Simulation summary

Crystal, Space group, Case, Functional, Remark, Result
ScOs2, P63/mmc, "Zr substituting for Sc, 25% Zr", TPSS, -, electronic density of states near the Fermi level (within about 0.4 eV) 0.902 states/eV per atom
tetragonal O4TiW, "P-42_1m, #113", -, DFT-LDA, -, electronic density of states near the Fermi level (within about 0.4 eV) 0.508 states/eV per atom
rhombohedral Co3NiSi4, "R3, #146", "Au_{Ni}, 1 in every 4 substituted", r²SCAN, -, electronic density of states near the Fermi level (within about 0.4 eV) 0.354 states/eV per atom
monoclinic Al6MoTi, "C2/m, #12", "Sn_{Al} (next to 8 Al, 3 Mo and 1 Ti), 1 in every 18 substituted", GGA-PBEsol, -, electronic density of states near the Fermi level (within about 0.4 eV) 0.338 states/eV per atom
orthorhombic FeLi2MnO4, "Pmm2, #25", "Mg_{Li} (site 2 of 2), with 25% magnesium", r²SCAN+rVV10, -, electronic density of states near the Fermi level (within about 0.4 eV) 0.359 states/eV per atom; spin polarisation near the Fermi level -8.37 %; total magnetic moment per cell 16.46 μB; maximum site-projected spin moment 3.890 μB
orthorhombic CHfN2Zr2, "Fmm2, #42", -, revTPSS, "doubtful: the k-mesh, or the interpolation on it, may be too coarse", electronic density of states near the Fermi level (within about 0.4 eV) 0.241 states/eV per atom
trigonal C4NbSi3, "P3m1, #156", "P_{Si} (site 2 of 3), 1 in every 12 substituted", GGA-PBEsol, "doubtful: the average over energy may be far from the value at the Fermi level itself, and can even change the other way", electronic density of states near the Fermi level (within about 0.4 eV) 0.284 states/eV per atom
rock-salt zirconium nitride, -, "Nb_{Zr}, with 6.25% niobium", GGA-PBE, -, electronic density of states near the Fermi level (within about 0.4 eV) 0.325 states/eV per atom
tetragonal As2BaCuRu, "I-4m2, #119", "neutral Ru_{Cu}, supercell size: 25 atoms", RPBE, -, electronic density of states near the Fermi level (within about 0.4 eV) 0.697 states/eV per atom
MnCoBi3Sb, Pm, -, GGA-PBE, -, electronic density of states near the Fermi level (within about 0.4 eV) 0.637 states/eV per atom; spin polarisation near the Fermi level -16.11 %; maximum site-projected spin moment 3.006 μB
monoclinic CSi4, "C2/m, #12", "neutral Vac_{Si} (site 2 of 4), supercell size: 30 atoms", r²SCAN+rVV10, -, electronic density of states near the Fermi level (within about 0.4 eV) 0.098 states/eV per atom
orthorhombic N5Nb4Ta, "Amm2, #38", -, DFT-LDA, -, electronic density of states near the Fermi level (within about 0.4 eV) 0.122 states/eV per atom
L21 Co2SnTi, -, "Al_{Sn}, 1 in every 8 substituted", r²SCAN, -, electronic density of states near the Fermi level (within about 0.4 eV) 0.282 states/eV per atom; spin polarisation near the Fermi level 73.77 %; total magnetic moment per cell 15 μB; maximum site-projected spin moment 1.198 μB
orthorhombic C3Hf2Zr, "Immm, #71", -, GGA-PBE, -, electronic density of states near the Fermi level (within about 0.4 eV) 0.138 states/eV per atom
Ru3Ir5, Amm2, "neutral Ru-on-Ir antisite (site 3 of 3), 32-atom cell", GGA-PBEsol, -, electronic density of states near the Fermi level (within about 0.4 eV) 0.982 states/eV per atom
monoclinic GePt2Si, "Pm, #6", "Au_{Pt} (site 2 of 8), 1 in every 16 substituted", vdW-DF-cx, -, electronic density of states near the Fermi level (within about 0.4 eV) 0.276 states/eV per atom
monoclinic CN2Ti3, "C2/m, #12", "neutral N_{C}, supercell size: 30 atoms", r²SCAN, -, electronic density of states near the Fermi level (within about 0.4 eV) 0.345 states/eV per atom
monoclinic GeSiTiV, "Pm, #6", "Ga_{Ge}, (010) biaxial strain ε∥ = -0.8% (ordered-cell indexing), 1 of 6 sublattice sites", GGA-PBE, -, electronic density of states near the Fermi level (within about 0.4 eV) 0.682 states/eV per atom
hexagonal Ga4LiY, "P-6m2, #187", "neutral Vac_{Y}, supercell size: 36 atoms", DFT-LDA, -, electronic density of states near the Fermi level (within about 0.4 eV) 0.222 states/eV per atom
orthorhombic Al8MoTi3, "Imm2, #44", "neutral Ti_{Al} (site 1 of 8), supercell size: 24 atoms", r²SCAN, -, electronic density of states near the Fermi level (within about 0.4 eV) 0.532 states/eV per atom
monoclinic S5Se3, "Cm, #8", -, rev-vdW-DF2, -, electronic density of states near the Fermi level (within about 0.4 eV) 0.467 states/eV per atom
tetragonal LiO2V, "P4/mmm, #123", "Pd_{Li}, 1 in every 8 substituted", GGA-PBEsol, -, electronic density of states near the Fermi level (within about 0.4 eV) 0.574 states/eV per atom; total magnetic moment per cell 0.000 μB; maximum site-projected spin moment 1.161 μB
NbMoS3Se, P3m1, "Cl substituting for S (site 2 of 6), 16.7% Cl", r²SCAN+D3(BJ), -, electronic density of states near the Fermi level (within about 0.4 eV) 0.549 states/eV per atom
W (tungsten), -, "neutral W_{i}, supercell size: 32 atoms", GGA-PBEsol, -, electronic density of states near the Fermi level (within about 0.4 eV) 0.553 states/eV per atom
CoNiCu, I4mm, "neutral Ni-on-Co antisite, 27-atom cell", SCAN, -, electronic density of states near the Fermi level (within about 0.4 eV) 0.817 states/eV per atom; spin polarisation near the Fermi level -60.77 %; total magnetic moment per cell 20.89 μB; maximum site-projected spin moment 1.964 μB
rhombohedral NiPtTe2, "R3m, #160", "neutral Te_{Pt}, supercell size: 28 atoms", PBE+D3(BJ), -, electronic density of states near the Fermi level (within about 0.4 eV) 0.506 states/eV per atom
hexagonal AgC2KMo2, "P-6m2, #187", "neutral Ag_{C}, supercell size: 24 atoms", GGA-PBEsol, -, electronic density of states near the Fermi level (within about 0.4 eV) 0.550 states/eV per atom
monoclinic CoMo2PtSi8, "P2/m, #10", -, r²SCAN, -, electronic density of states near the Fermi level (within about 0.4 eV) 0.287 states/eV per atom
trigonal AlCHfNb, "P-3m1, #164", "neutral Hf_{Nb}, supercell size: 32 atoms", r²SCAN+SOC, -, electronic density of states near the Fermi level (within about 0.4 eV) 0.325 states/eV per atom
orthorhombic Fe2Ni4PdPt, "Pmm2, #25", -, GGA-PBEsol, -, electronic density of states near the Fermi level (within about 0.4 eV) 0.938 states/eV per atom; spin polarisation near the Fermi level -56.46 %; maximum site-projected spin moment 3.016 μB
rhombohedral Co2Ta, "R-3m, #166", "ε_biaxial = +1%, strain plane (111)", GGA-PBE, -, electronic density of states near the Fermi level (within about 0.4 eV) 1.416 states/eV per atom; spin polarisation near the Fermi level -7.25 %; maximum site-projected spin moment 0.210 μB
trigonal CSiSn2, "P3m1, #156", -, optB88-vdW, -, electronic density of states near the Fermi level (within about 0.4 eV) 0.183 states/eV per atom